Crystal, Space group, System, Method, Energy relative to the unstrained cell [meV/atom], "Mean in-plane stress, positive in tension [GPa]"
Pt4Si3Ge, Pm, +1.5% biaxial strain in the (001) plane, PET-OMAD-S (machine-learned potential), 5.324, 3.635